DFT results

| crystal | system | theory | remark | result |
|---|---|---|---|---|
| initially bare diamond(100), with symmetric dimers (2×1), then modified (added F: 15.8 per nm²) | recoil ejection of F from the surface, single trajectory, topmost F bonded to 1 surface C atom and given 5.482 eV of kinetic energy along the outward normal, 1.01 nm² supercell, T = 0 K | r²SCAN molecular dynamics | - | outward normal displacement of F at t = 7.74 fs 0.53 angstrom; outward normal displacement of F at t = 18.48 fs 1.05 angstrom; outward normal displacement of F at t = 36.38 fs 1.56 angstrom; outward normal displacement of F at t = 59.78 fs 2.03 angstrom; outward normal displacement of F at t = 88.37 fs 2.52 angstrom |
| initially bare cubic TaN(100), then modified (N replaced by 3 F: 2.6 per nm²) | recoil ejection of F from the surface, single trajectory, topmost F bonded to 1 surface Ta atom and given 6.487 eV of kinetic energy along the outward normal, 0.77 nm² supercell, T = 0 K | r²SCAN molecular dynamics | the fragment may still share charge with the slab where its flight was stopped | outward normal displacement of F at t = 6.93 fs 0.53 angstrom; outward normal displacement of F at t = 15.22 fs 1.06 angstrom; outward normal displacement of F at t = 23.66 fs 1.51 angstrom; outward normal displacement of F at t = 35.86 fs 2.04 angstrom; outward normal displacement of F at t = 49.9 fs 2.57 angstrom |
| H-passivated Si(110) (initially one H per top-layer Si) with HF added at a coverage of 4.8 nm⁻² | recoil ejection of F from the surface, single trajectory, topmost F bonded to 1 surface Si atom and given 8.576 eV of kinetic energy along the outward normal, 1.25 nm² supercell, T = 0 K | r²SCAN molecular dynamics | - | outward normal displacement of F at t = 6 fs 0.54 angstrom; outward normal displacement of F at t = 13.03 fs 1.07 angstrom; outward normal displacement of F at t = 20.03 fs 1.50 angstrom; outward normal displacement of F at t = 30.53 fs 2.05 angstrom; outward normal displacement of F at t = 41.03 fs 2.52 angstrom; outward normal displacement of F at t = 54.53 fs 3.05 angstrom |
| fluorinated monoclinic ZrO2(-111), with 18.0 F per nm² | recoil ejection of F from the surface, kick 25° from the outward normal at a random open azimuth to the F atom, which has 1 F-Zr bond to the surface and is outermost, 1.33 nm² cell at 0 K, one trajectory after a recoil of 8.559 eV | r²SCAN molecular dynamics | - | outward normal displacement of F at t = 6.96 fs 0.56 angstrom; outward normal displacement of F at t = 13.69 fs 1.02 angstrom; outward normal displacement of F at t = 22.81 fs 1.52 angstrom; outward normal displacement of F at t = 34.98 fs 2.05 angstrom; outward normal displacement of F at t = 48.66 fs 2.55 angstrom |